Relaxed structures from a DFT study of S on N's site at the perfect basal screw dislocation in AlN (P63mc)

They can include metastable forms and reference structures, such as a clean host or a free molecule. Learned potentials proposed many of the starting structures, and made any amorphous part.

The defect in the dipole's cell (Al288N287S, charge +1), relaxed in r2SCAN:
576
Lattice="16.2484 -14.9327 1.5532 16.1962 14.9327 -1.5536 0 0 12.4276" pbc="T T T"
N 22.724 7.177 -0.645
Al 10.132 7.764 -0.604
Al 20.928 7.775 -0.471
N 20.939 9.669 -0.453
Al 11.949 10.221 -0.454
N 20.919 4.7 -0.362
Al 11.942 5.284 -0.385
N 11.928 7.182 -0.44
N 17.331 7.179 -0.363
Al 15.535 7.764 -0.359
N 15.539 9.659 -0.364
Al 17.333 10.253 -0.357
N 15.539 4.687 -0.277
Al 17.327 5.284 -0.286
N 17.33 12.149 -0.29
Al 15.539 12.734 -0.27
N 11.926 2.194 -0.161
Al 20.847 2.802 -0.223
N 17.313 2.196 -0.111
Al 15.524 2.79 -0.127
N 15.555 -0.296 0.123
Al 17.338 0.297 0.099
N 20.943 -0.308 0.189
Al 11.957 0.292 0.162
N 3.776 2.201 0.179
Al 29.06 2.792 0.176
N 17.348 -2.784 0.291
Al 15.555 -2.193 0.268
Al 22.71 0.312 0.254
S 25.36 2.124 0.313
N 11.961 -2.795 0.36
Al 20.943 -2.206 0.385
N 10.198 -0.304 0.355
Al 10.176 -2.188 0.507
Al 7.443 2.792 0.514
N 10.162 -5.27 0.631
Al 22.749 -4.688 0.625
N 22.738 -2.788 0.593
N 7.44 4.689 0.577
Al 25.441 5.259 0.613
N 26.385 -5.26 0.922
Al 6.536 -4.666 0.938
N 9.215 7.176 0.934
Al 23.641 7.77 0.884
N 6.524 -2.77 0.964
N 23.623 4.718 1.016
Al 9.225 5.274 0.951
Al 26.428 -2.262 1.072
N 20.025 7.187 1.101
Al 12.841 7.757 1.123
N 12.847 9.649 1.109
Al 20.027 10.259 1.117
N 28.208 -2.823 1.191
Al 4.734 -2.195 1.173
N 26.433 -0.38 1.175
N 9.178 2.192 1.236
Al 23.364 2.879 1.189
N 12.848 4.69 1.195
Al 20.015 5.296 1.194
N 14.636 7.174 1.195
Al 18.228 7.772 1.182
N 18.234 9.666 1.189
Al 14.641 10.243 1.191
Al 6.482 0.328 1.303
N 18.229 4.694 1.276
Al 14.64 5.279 1.261
N 14.642 12.139 1.269
Al 18.231 12.739 1.271
N 4.722 -0.299 1.371
N 31.782 -0.3 1.424
Al 28.182 0.268 1.383
N 14.624 2.196 1.444
N 19.986 2.201 1.396
Al 12.837 2.794 1.379
Al 18.201 2.796 1.422
Al 1.125 0.298 1.454
N 14.647 -12.741 1.664
Al 18.245 -12.136 1.693
N 12.871 -0.3 1.731
N 18.245 -0.297 1.679
Al 14.649 0.296 1.659
Al 20.024 0.303 1.692
N 28.167 2.185 1.742
N 18.256 -10.238 1.837
Al 14.669 -9.652 1.85
N 14.657 -2.786 1.837
Al 18.246 -2.197 1.837
Al 4.684 2.807 1.775
N 12.869 -10.247 1.915
Al 20.047 -9.642 1.925
N 14.655 -7.758 1.915
Al 18.251 -7.164 1.929
N 18.252 -5.269 1.92
Al 14.658 -4.679 1.917
N 20.039 -2.788 1.937
Al 12.864 -2.195 1.886
Al 9.222 0.279 1.9
N 6.438 2.18 1.935
N 20.046 -7.749 2.014
Al 12.867 -7.155 1.988
N 12.865 -5.269 2.002
Al 20.047 -4.686 1.993
N 23.717 -0.295 1.958
N 9.238 -2.774 2.105
Al 26.48 2.879 2.14
N 26.384 4.725 2.146
Al 6.504 5.269 2.121
N 9.239 -7.776 2.175
Al 23.666 -7.177 2.232
N 23.672 -5.273 2.198
Al 9.248 -4.67 2.199
Al 23.671 -2.202 2.157
N 7.456 -5.264 2.466
Al 25.465 -4.7 2.47
Al 7.456 -2.182 2.505
N 22.723 7.198 2.474
Al 10.134 7.755 2.506
N 25.452 -2.801 2.557
N 10.156 4.686 2.551
Al 22.707 5.321 2.59
Al 20.925 7.784 2.638
N 3.825 -2.78 2.726
N 7.502 -0.289 2.712
Al 25.444 0.247 2.731
Al 11.944 5.28 2.722
N 11.931 7.176 2.668
N 17.331 7.18 2.745
Al 15.536 7.765 2.748
N 15.54 9.659 2.744
N 20.937 9.675 2.654
Al 11.939 10.231 2.652
Al 29.103 -2.212 2.775
N 22.617 2.186 2.808
Al 10.152 2.8 2.777
N 15.539 4.688 2.831
N 20.924 4.708 2.753
Al 17.328 5.286 2.822
Al 17.333 10.253 2.751
N 17.332 12.148 2.817
Al 15.541 12.733 2.839
N 29.102 -0.313 2.918
N 11.927 2.194 2.946
Al 20.855 2.812 2.93
N 2.029 -0.295 2.982
Al 3.811 0.31 2.972
Al 30.885 0.285 2.998
N 17.312 2.197 3
Al 15.523 2.791 2.982
N 17.346 -12.736 3.221
Al 15.563 -12.144 3.232
N 15.554 -0.296 3.23
Al 17.337 0.298 3.207
N 20.936 -0.305 3.297
Al 11.957 0.292 3.269
N 3.777 2.201 3.286
Al 29.107 2.791 3.298
N 15.563 -10.247 3.387
Al 17.357 -9.648 3.398
N 17.347 -2.784 3.398
Al 15.554 -2.193 3.375
Al 22.696 0.306 3.378
N 20.956 -10.228 3.478
Al 11.989 -9.625 3.5
N 17.35 -7.754 3.474
N 11.958 -7.743 3.55
Al 15.558 -7.163 3.469
N 15.557 -5.27 3.471
Al 17.351 -4.68 3.465
N 11.96 -2.795 3.468
Al 20.945 -2.206 3.49
N 10.198 -0.304 3.461
N 25.394 2.189 3.496
Al 20.956 -7.169 3.584
N 20.96 -5.269 3.563
Al 11.958 -4.685 3.563
Al 10.176 -2.188 3.613
Al 7.443 2.79 3.621
Al 10.156 -7.166 3.714
N 10.161 -5.271 3.735
Al 22.752 -4.681 3.727
N 22.74 -2.778 3.695
N 7.439 4.686 3.684
Al 25.435 5.301 3.749
N 22.75 -7.763 3.759
N 26.389 -5.279 4.032
Al 6.536 -4.666 4.044
N 9.213 7.17 4.043
Al 23.64 7.787 4.001
N 6.525 -2.769 4.07
Al 26.403 -2.211 4.145
N 23.656 4.694 4.111
Al 9.224 5.27 4.058
Al 23.655 2.796 4.217
N 20.024 7.19 4.21
Al 12.841 7.76 4.228
N 12.845 9.653 4.212
Al 20.028 10.258 4.226
N 28.188 -2.807 4.294
Al 4.735 -2.196 4.28
N 26.424 -0.321 4.271
N 9.178 2.191 4.343
N 12.848 4.687 4.302
Al 20.015 5.3 4.308
N 14.635 7.175 4.302
Al 18.228 7.773 4.291
N 18.235 9.666 4.296
Al 14.639 10.244 4.297
Al 6.483 0.327 4.41
N 18.229 4.695 4.385
Al 14.639 5.279 4.368
N 14.639 12.14 4.374
Al 18.233 12.739 4.379
N 4.722 -0.3 4.478
N 31.787 -0.302 4.533
Al 28.185 0.279 4.483
N 19.981 2.196 4.51
Al 12.837 2.793 4.486
Al 18.201 2.797 4.534
Al 1.128 0.298 4.562
N 14.624 2.196 4.552
N 14.675 -12.746 4.775
Al 18.247 -12.136 4.799
N 12.871 -0.3 4.838
N 18.242 -0.298 4.787
Al 14.649 0.296 4.766
Al 20.02 0.303 4.804
N 28.151 2.19 4.814
N 18.256 -10.238 4.943
N 14.656 -2.786 4.944
Al 18.246 -2.197 4.944
Al 4.685 2.807 4.881
N 12.879 -10.247 5.024
Al 14.674 -9.648 4.958
Al 20.048 -9.642 5.031
N 14.657 -7.755 5.022
Al 18.252 -7.163 5.035
N 18.253 -5.268 5.027
Al 14.658 -4.679 5.024
N 20.039 -2.787 5.042
Al 12.864 -2.194 4.993
Al 9.222 0.278 5.007
N 6.439 2.18 5.042
Al 26.38 2.804 5.037
N 20.046 -7.748 5.12
Al 12.866 -7.158 5.098
N 12.864 -5.27 5.11
Al 20.048 -4.685 5.099
N 23.718 -0.295 5.052
N 9.239 -2.774 5.212
N 26.381 4.689 5.236
Al 6.505 5.269 5.226
N 9.235 -7.746 5.291
Al 23.668 -7.175 5.336
N 23.676 -5.27 5.301
Al 9.249 -4.67 5.306
Al 23.673 -2.199 5.257
N 7.454 -5.253 5.577
Al 25.47 -4.69 5.566
N 25.457 -2.786 5.648
Al 7.456 -2.184 5.612
N 22.726 7.176 5.576
Al 10.134 7.756 5.609
N 10.156 4.686 5.659
Al 22.722 5.28 5.676
Al 20.932 7.775 5.746
N 3.826 -2.781 5.834
N 7.502 -0.29 5.819
Al 25.446 0.265 5.825
Al 11.943 5.28 5.828
N 11.93 7.176 5.773
N 15.54 9.659 5.849
N 20.94 9.67 5.762
Al 11.938 10.234 5.755
Al 29.097 -2.208 5.874
N 22.656 2.176 5.87
Al 10.152 2.799 5.885
N 15.539 4.688 5.938
N 20.93 4.703 5.857
Al 17.328 5.285 5.93
N 17.33 7.179 5.852
Al 15.535 7.765 5.855
Al 17.333 10.253 5.858
N 17.332 12.148 5.923
Al 15.541 12.733 5.942
N 29.103 -0.309 6.017
Al 20.897 2.805 6.015
N 2.031 -0.296 6.089
Al 3.812 0.311 6.08
Al 30.884 0.289 6.101
N 11.926 2.193 6.053
N 17.311 2.196 6.107
Al 15.523 2.791 6.089
N 17.353 -12.737 6.33
Al 15.573 -12.142 6.343
N 15.553 -0.296 6.338
Al 17.336 0.298 6.315
N 20.941 -0.307 6.401
Al 11.957 0.292 6.376
N 3.78 2.201 6.393
Al 29.079 2.793 6.378
N 15.568 -10.245 6.494
Al 17.36 -9.647 6.505
N 17.346 -2.785 6.504
Al 15.554 -2.193 6.482
Al 22.701 0.316 6.468
N 25.391 2.178 6.526
N 20.956 -10.228 6.584
Al 11.975 -9.643 6.607
N 17.351 -7.753 6.581
Al 15.559 -7.163 6.576
N 15.557 -5.27 6.578
Al 17.351 -4.68 6.572
N 11.961 -2.793 6.575
Al 20.948 -2.207 6.594
N 10.198 -0.303 6.569
N 11.954 -7.751 6.656
Al 20.956 -7.169 6.69
N 20.961 -5.27 6.668
Al 11.96 -4.682 6.671
Al 10.176 -2.187 6.72
Al 7.443 2.792 6.729
Al 10.16 -7.156 6.825
N 10.163 -5.264 6.845
Al 22.753 -4.683 6.828
N 22.741 -2.78 6.796
N 7.44 4.69 6.792
Al 25.445 5.286 6.833
N 22.751 -7.764 6.864
N 26.389 -5.278 7.133
Al 23.642 7.775 7.101
Al 6.535 -4.662 7.154
N 6.524 -2.767 7.179
Al 26.401 -2.208 7.235
N 23.665 4.682 7.214
Al 9.226 5.273 7.165
N 9.216 7.176 7.15
Al 23.664 2.784 7.292
N 20.025 7.184 7.315
Al 12.841 7.759 7.332
N 12.846 9.652 7.315
Al 20.029 10.257 7.332
N 28.187 -2.804 7.399
Al 4.734 -2.194 7.388
N 26.427 -0.319 7.364
N 12.847 4.689 7.409
Al 20.02 5.293 7.409
N 14.635 7.175 7.409
Al 18.229 7.771 7.397
N 18.235 9.665 7.403
Al 14.64 10.243 7.402
Al 6.483 0.328 7.518
N 9.178 2.192 7.45
N 18.232 4.693 7.49
Al 14.638 5.279 7.474
N 14.643 12.139 7.479
Al 18.231 12.739 7.486
N 4.722 -0.298 7.587
N 31.789 -0.301 7.636
Al 28.19 0.276 7.581
N 19.995 2.195 7.603
Al 12.836 2.794 7.593
Al 18.211 2.794 7.634
Al 1.129 0.298 7.667
N 14.622 2.196 7.657
N 14.663 -12.742 7.873
Al 18.251 -12.135 7.906
N 12.87 -0.299 7.946
N 18.244 -0.299 7.892
Al 14.648 0.296 7.873
Al 20.023 0.303 7.905
N 28.16 2.183 7.907
Al 18.246 -2.198 8.049
Al 4.685 2.808 7.99
Al 26.388 2.8 8.038
N 12.879 -10.247 8.127
N 18.258 -10.237 8.051
Al 14.672 -9.649 8.063
Al 20.05 -9.642 8.138
N 14.657 -7.756 8.129
Al 18.252 -7.164 8.142
N 18.252 -5.269 8.133
Al 14.658 -4.68 8.131
N 14.657 -2.787 8.052
N 20.038 -2.79 8.145
Al 12.865 -2.193 8.1
Al 9.222 0.279 8.115
N 6.438 2.181 8.15
N 20.046 -7.749 8.226
Al 12.865 -7.161 8.202
N 12.865 -5.273 8.216
Al 20.047 -4.687 8.204
N 23.723 -0.303 8.155
N 9.237 -2.772 8.319
N 26.386 4.681 8.329
Al 6.505 5.272 8.335
N 9.24 -7.754 8.393
Al 23.667 -7.178 8.441
N 23.674 -5.276 8.404
Al 9.248 -4.668 8.413
Al 23.672 -2.205 8.355
N 7.455 -5.26 8.682
Al 25.466 -4.698 8.663
N 25.455 -2.799 8.739
Al 7.455 -2.181 8.72
N 22.727 7.171 8.679
Al 10.132 7.764 8.719
N 10.156 4.688 8.766
Al 22.723 5.275 8.772
N 3.825 -2.782 8.941
N 7.502 -0.288 8.927
Al 25.451 0.261 8.903
Al 11.942 5.283 8.935
N 11.928 7.182 8.88
Al 20.932 7.772 8.85
N 20.94 9.668 8.868
Al 11.947 10.225 8.863
Al 29.103 -2.211 8.975
N 22.657 2.166 8.976
Al 10.151 2.801 8.992
N 15.538 4.688 9.043
N 20.932 4.699 8.963
Al 17.327 5.284 9.034
N 17.33 7.179 8.958
Al 15.535 7.765 8.961
N 15.539 9.659 8.956
Al 17.333 10.253 8.964
N 17.33 12.149 9.031
N 29.109 -0.313 9.119
Al 20.896 2.801 9.115
Al 15.539 12.734 9.051
N 2.028 -0.295 9.198
Al 3.81 0.312 9.187
Al 30.889 0.286 9.205
N 11.925 2.194 9.161
N 17.309 2.194 9.206
Al 15.522 2.791 9.193
N 17.353 -12.737 9.434
Al 15.573 -12.142 9.441
N 15.554 -0.297 9.444
Al 17.337 0.297 9.42
N 20.94 -0.312 9.505
Al 11.956 0.293 9.483
N 3.776 2.202 9.501
Al 29.105 2.789 9.459
N 15.568 -10.246 9.599
Al 17.36 -9.647 9.612
N 17.348 -2.785 9.611
Al 15.555 -2.194 9.589
Al 22.697 0.305 9.563
N 25.407 2.179 9.556
N 20.957 -10.226 9.692
Al 11.977 -9.643 9.707
N 17.352 -7.753 9.688
Al 15.559 -7.163 9.682
N 15.558 -5.27 9.686
Al 17.351 -4.681 9.679
N 11.962 -2.793 9.681
Al 20.942 -2.211 9.697
N 10.198 -0.304 9.676
N 11.955 -7.752 9.763
Al 20.954 -7.172 9.798
N 20.957 -5.274 9.776
Al 11.96 -4.682 9.776
Al 10.176 -2.188 9.828
Al 7.443 2.792 9.836
Al 10.161 -7.155 9.926
Al 22.749 -4.694 9.929
N 22.733 -2.797 9.889
N 7.44 4.69 9.899
Al 25.44 5.303 9.919
N 22.752 -7.758 9.974
N 10.163 -5.264 9.95
N 26.385 -5.26 10.246
Al 23.639 7.777 10.203
Al 6.535 -4.664 10.258
N 6.524 -2.768 10.285
Al 26.419 -2.255 10.304
N 23.667 4.683 10.32
Al 9.225 5.275 10.272
N 9.214 7.179 10.256
N 26.447 -0.367 10.42
Al 23.664 2.792 10.382
N 20.024 7.185 10.42
Al 12.842 7.757 10.441
N 12.848 9.648 10.425
Al 20.028 10.256 10.438
N 28.2 -2.816 10.503
Al 4.734 -2.195 10.494
N 12.847 4.691 10.516
Al 20.014 5.294 10.51
N 14.636 7.174 10.516
Al 18.228 7.771 10.502
N 18.234 9.665 10.51
Al 14.641 10.243 10.51
Al 6.482 0.328 10.624
N 9.177 2.192 10.557
N 18.227 4.693 10.595
Al 14.639 5.278 10.581
N 14.639 12.14 10.587
Al 18.231 12.739 10.592
N 4.721 -0.299 10.693
N 31.781 -0.3 10.748
Al 28.198 0.263 10.68
N 19.975 2.188 10.694
Al 12.836 2.795 10.7
Al 18.198 2.794 10.734
Al 1.124 0.298 10.776
N 14.624 2.196 10.764
Al 26.5 2.859 10.935
N 14.676 -12.746 10.973
Al 18.245 -12.136 11.015
N 18.244 -0.301 10.999
Al 14.649 0.296 10.979
Al 20.024 0.296 11.011
N 28.198 2.171 10.993
N 12.871 -0.299 11.053
Al 4.684 2.808 11.096
N 12.88 -10.25 11.23
N 18.256 -10.238 11.158
Al 14.674 -9.649 11.168
Al 20.047 -9.642 11.246
N 14.657 -7.756 11.235
N 18.253 -5.269 11.241
Al 14.658 -4.68 11.238
N 14.657 -2.786 11.159
Al 12.865 -2.194 11.207
Al 18.247 -2.199 11.157
Al 9.222 0.279 11.222
N 20.045 -7.749 11.335
Al 12.866 -7.158 11.307
Al 18.251 -7.164 11.25
N 12.865 -5.271 11.322
Al 20.048 -4.686 11.313
N 20.042 -2.788 11.256
N 23.693 -0.347 11.256
N 6.438 2.181 11.256
N 9.238 -2.775 11.426
N 26.395 4.685 11.403
Al 6.504 5.271 11.441
N 9.238 -7.747 11.494
N 23.677 -5.256 11.517
Al 9.248 -4.672 11.52
Al 23.629 -2.245 11.457
Al 23.669 -7.169 11.551
N 7.454 -5.26 11.787
Al 25.469 -4.676 11.782
Al 7.456 -2.183 11.826
N 25.461 -2.734 11.86
N 10.156 4.688 11.872
Al 22.709 5.287 11.872
N 3.825 -2.782 12.047
N 7.502 -0.289 12.033
Al 25.456 -0.126 11.966
Al 29.098 -2.213 12.089
N 22.604 2.174 12.092
Al 10.152 2.801 12.099
N 29.091 -0.31 12.235
N 2.028 -0.296 12.304
Al 3.81 0.311 12.294
Al 30.877 0.29 12.317
N 17.345 -12.736 12.544
Al 15.56 -12.144 12.555
N 15.563 -10.247 12.708
Al 17.357 -9.648 12.719
N 20.956 -10.226 12.799
Al 11.987 -9.63 12.812
N 17.35 -7.754 12.795
Al 15.558 -7.164 12.79
N 15.557 -5.271 12.793
Al 17.351 -4.68 12.786
N 11.957 -7.746 12.87
Al 20.954 -7.17 12.905
N 20.958 -5.272 12.884
Al 11.959 -4.684 12.883
Al 10.158 -7.163 13.035
N 22.751 -7.759 13.078
